Relaxed structures from a DFT study of the etch step *Hf + *OH + HF(g) + HF(g) → *Hf-F + HF(g) + H2O(g) (HF turning OH into H2O, with a second HF as the proton's relay) on hydroxylated monoclinic HfO2(-111), with 2.3 terminal OH, 2.3 bridging OH and 2.3 H2O per nm²

They can include metastable forms and reference structures, such as a clean host or a free molecule. Learned potentials proposed many of the starting structures, and made any amorphous part.

A slab (FH23Hf36O83), relaxed in r2SCAN+rVV10 with the first 54 atoms held:
143
Lattice="11.8704 0 0 -4.9449 11.0328 0 0 0 27.5" pbc="T T F"
H 5.781 0.335 6.001
H 0.175 4.016 6.001
H 6.436 7.677 6
H 2.74 1.61 6.149
H 3.403 8.965 6.148
O 3.085 2.509 6.249
H 2.27 3.106 6.204
H 9.008 5.277 6.155
H 8.532 6.772 6.205
O 3.746 9.864 6.249
H 2.931 10.46 6.204
O -2.521 6.178 6.25
O 6.57 0.337 6.549
O 7.226 7.679 6.548
O 0.965 4.016 6.55
H 7.351 2.435 6.778
H 1.745 6.111 6.779
H -3.86 9.795 6.774
O 7.866 3.129 7.224
O 2.26 6.805 7.224
O -3.345 10.486 7.223
O 10.631 0.476 7.784
O 5.025 4.154 7.785
O -0.58 7.831 7.784
O 4.208 0.469 7.934
O -1.397 4.146 7.936
O 4.867 7.824 7.935
Hf 9.511 2.274 8.338
Hf 3.906 5.952 8.338
Hf -1.699 9.63 8.337
Hf 3.778 2.548 8.42
Hf -1.828 6.225 8.42
Hf 4.438 9.903 8.42
O 8.237 0.675 8.486
O 2.632 4.353 8.487
O -2.974 8.031 8.483
Hf 6.253 0.118 8.597
O 1.75 1.951 8.561
Hf 0.649 3.796 8.598
O 8.016 5.628 8.565
Hf 6.913 7.473 8.598
O 2.41 9.307 8.561
Hf 0.501 0.396 8.899
Hf 6.766 4.074 8.9
Hf 1.161 7.751 8.899
O 5.815 2.093 9.198
O 0.21 5.771 9.199
O 6.476 9.449 9.198
O -0.583 2.231 9.48
O 5.682 5.909 9.48
O 0.077 9.586 9.479
O 8.479 3.11 9.806
O 2.873 6.789 9.806
O -2.731 10.466 9.805
O 3.74 2.857 10.461
O -1.861 6.533 10.46
O 4.401 10.212 10.458
O 6.62 0.165 10.837
O 1.017 3.845 10.841
O 7.282 7.516 10.839
O 0.205 0.295 11.022
O 6.469 3.972 11.023
O 0.865 7.647 11.024
Hf 5.46 1.996 11.36
Hf -0.141 5.671 11.359
Hf 6.121 9.351 11.359
O 4.202 0.414 11.588
Hf -0.265 2.297 11.618
O -1.401 4.09 11.585
Hf 6.001 5.973 11.621
O 4.863 7.77 11.591
Hf 0.397 9.651 11.617
O 9.652 1.686 11.829
Hf 8.509 3.488 11.81
O 4.042 5.363 11.825
Hf 2.905 7.167 11.809
O -1.558 9.034 11.83
Hf -2.7 10.84 11.807
Hf 8.393 0.105 12.038
Hf 2.788 3.781 12.047
Hf -2.818 7.453 12.04
O 1.77 1.808 12.392
O 8.036 5.484 12.395
O 2.434 9.166 12.389
O 7.233 1.942 12.572
O 1.628 5.618 12.586
O -3.976 9.292 12.567
O 4.503 2.913 12.944
O 5.167 10.27 12.939
O -1.103 6.561 12.951
O -0.228 2.694 13.632
O 6.032 6.352 13.629
O 0.43 10.041 13.621
O 8.848 3.555 13.942
O 3.241 7.238 13.941
O -2.368 10.907 13.934
O 8.041 0.01 14.19
O 2.422 3.684 14.208
O -3.167 7.362 14.19
Hf 1.49 1.7 14.513
Hf 7.752 5.387 14.524
Hf 2.147 9.069 14.515
O 0.233 0.145 14.811
Hf 7.603 1.979 14.806
O 6.507 3.826 14.842
Hf 2.014 5.675 14.8
O 0.881 7.515 14.766
Hf -3.611 9.331 14.797
O 5.621 1.42 14.93
O 6.277 8.776 14.925
Hf 4.476 3.234 14.978
O 0.045 5.097 15.038
Hf -1.125 6.915 14.974
Hf 5.134 10.586 14.972
Hf -1.265 3.51 15.106
Hf 5 7.185 15.108
Hf -0.607 10.87 15.092
O 4.06 5.284 15.421
O 9.648 1.634 15.469
O -1.565 8.987 15.462
O 3.217 1.625 15.635
O -2.375 5.313 15.635
O 3.885 8.992 15.632
O 0.36 2.572 16.214
O 6.659 6.332 16.199
O 1.034 9.988 16.199
H 7.173 7.022 16.65
H 1.554 10.667 16.662
H 0.897 3.153 16.765
F 1.866 5.883 16.803
O -3.917 9.131 16.849
O 7.295 1.765 16.855
O -0.413 7.09 17.143
O 5.841 10.656 17.139
H 11.14 0.522 17.209
H 5.978 2.671 17.199
O 5.141 3.233 17.153
H 0.442 6.587 17.18
H -0.146 8.021 17.19
H 6.649 10.053 17.193
H 5.421 4.14 17.333
H 8.084 1.762 17.403
H -3.127 9.131 17.396

A slab (FH23Hf36O83), relaxed in r2SCAN+rVV10 with the first 54 atoms held:
143
Lattice="11.8704 0 0 -4.9449 11.0328 0 0 0 27.5" pbc="T T F"
H 5.781 0.335 6.001
H 0.175 4.016 6.001
H 6.436 7.677 6
H 2.74 1.61 6.149
H 3.403 8.965 6.148
O 3.085 2.509 6.249
H 2.27 3.106 6.204
H 9.008 5.277 6.155
H 8.532 6.772 6.205
O 3.746 9.864 6.249
H 2.931 10.46 6.204
O -2.521 6.178 6.25
O 6.57 0.337 6.549
O 7.226 7.679 6.548
O 0.965 4.016 6.55
H 7.351 2.435 6.778
H 1.745 6.111 6.779
H -3.86 9.795 6.774
O 7.866 3.129 7.224
O 2.26 6.805 7.224
O -3.345 10.486 7.223
O 10.631 0.476 7.784
O 5.025 4.154 7.785
O -0.58 7.831 7.784
O 4.208 0.469 7.934
O -1.397 4.146 7.936
O 4.867 7.824 7.935
Hf 9.511 2.274 8.338
Hf 3.906 5.952 8.338
Hf -1.699 9.63 8.337
Hf 3.778 2.548 8.42
Hf -1.828 6.225 8.42
Hf 4.438 9.903 8.42
O 8.237 0.675 8.486
O 2.632 4.353 8.487
O -2.974 8.031 8.483
Hf 6.253 0.118 8.597
O 1.75 1.951 8.561
Hf 0.649 3.796 8.598
O 8.016 5.628 8.565
Hf 6.913 7.473 8.598
O 2.41 9.307 8.561
Hf 0.501 0.396 8.899
Hf 6.766 4.074 8.9
Hf 1.161 7.751 8.899
O 5.815 2.093 9.198
O 0.21 5.771 9.199
O 6.476 9.449 9.198
O -0.583 2.231 9.48
O 5.682 5.909 9.48
O 0.077 9.586 9.479
O 8.479 3.11 9.806
O 2.873 6.789 9.806
O -2.731 10.466 9.805
O 3.74 2.858 10.461
O -1.861 6.538 10.459
O 4.403 10.213 10.46
O 6.622 0.167 10.837
O 1.017 3.841 10.839
O 7.283 7.517 10.841
O 0.207 0.295 11.022
O 6.469 3.972 11.022
O 0.865 7.649 11.025
Hf 5.46 1.997 11.36
Hf -0.142 5.67 11.361
Hf 6.122 9.351 11.36
O 4.201 0.414 11.582
Hf -0.266 2.298 11.614
O -1.404 4.088 11.572
Hf 6 5.975 11.622
O 4.864 7.772 11.594
Hf 0.4 9.651 11.618
O 9.652 1.687 11.829
Hf 8.508 3.489 11.808
O 4.043 5.365 11.824
Hf 2.902 7.167 11.811
O -1.554 9.033 11.839
Hf -2.698 10.839 11.805
Hf 8.394 0.107 12.041
Hf 2.788 3.787 12.047
Hf -2.814 7.449 12.043
O 1.771 1.807 12.394
O 8.032 5.482 12.399
O 2.438 9.169 12.393
O 7.234 1.944 12.575
O 1.628 5.616 12.573
O -3.975 9.294 12.572
O 4.505 2.913 12.945
O 5.175 10.279 12.941
O -1.118 6.537 12.953
O -0.223 2.709 13.626
O 6.027 6.349 13.633
O 0.438 10.063 13.616
O 8.863 3.553 13.941
O 3.244 7.233 13.941
O -2.371 10.916 13.929
O 8.053 0.018 14.195
O 2.425 3.689 14.206
O -3.166 7.364 14.196
Hf 1.5 1.707 14.5
Hf 7.752 5.392 14.525
Hf 2.142 9.064 14.518
O 0.855 7.522 14.687
O 0.242 0.152 14.846
Hf 7.605 1.979 14.813
O 6.516 3.825 14.841
Hf 2.01 5.684 14.813
Hf -3.612 9.333 14.795
O 5.627 1.424 14.939
O 6.274 8.775 14.917
Hf 4.478 3.233 14.977
Hf -1.122 6.918 14.985
Hf 5.139 10.585 14.974
Hf -1.273 3.514 15.1
O 0.053 5.1 15.073
Hf 4.992 7.187 15.11
Hf -0.606 10.874 15.088
O 4.064 5.269 15.44
O 9.66 1.649 15.502
O -1.573 9.002 15.461
O 3.22 1.626 15.63
O -2.379 5.307 15.635
O 3.888 8.998 15.621
F 0.373 2.586 16.124
O 6.654 6.334 16.204
O 1.03 9.984 16.193
H 7.17 7.032 16.644
H 1.554 10.656 16.661
O 1.949 6.227 16.803
O -3.932 9.086 16.847
O 7.296 1.752 16.861
O -0.407 7.125 17.119
H 5.985 2.666 17.202
O 5.17 3.26 17.154
H 0.527 6.711 17.159
H -0.24 8.076 17.188
H 6.636 9.984 17.192
O 5.815 10.575 17.156
H 11.088 0.438 17.307
H 5.51 4.159 17.265
H 8.088 1.758 17.405
H 2.565 5.822 17.416
H -3.147 9.093 17.401
